First-principles data

We ran PBEsol on the band of the Si-Cl stretch of Cl bonded to Si (mixed with the antisymmetric Si-C stretch of C bonded to four Si; skeletal bend at C bonded to four Si; the higher in wavenumber of 2 such; one mode per cell) at the reacting site after the step SiH2Cl2(g) → SiH2Cl* + Cl* (at the two atoms of one dimer (bare Si and bare C)) on otherwise H-passivated Si(001)-(2×1) surface (cell area 2.4 nm²) (remark: not checked against measurements; the product may have lower forms) and found that its IR intensity per cell with the field normal to the surface is 28 km/mol.
We ran PBEsol on the band of the antisymmetric deformation of CH3 bonded to C (mixed with the scissor of CH2 bonded to C and N; 4 modes per cell) at the reacting site after the step O-H* + O-Hf(NEtMe)3* → (O)2Hf(NEtMe)2* + HNEtMe (earlier: Hf(NEtMe)4 binds at O-H and loses NEtMe as HNEtMe) on amorphous SiO2 slab bearing 4.1 OH per square nanometer of surface (cell area 1.5 nm²) (remark: not checked against measurements; one small patch, and a learned potential made the glass; the product may have lower forms; rough, from few k-points) and found that its integrated IR absorption intensity per cell, summed over both in-plane polarisations is 28 km/mol.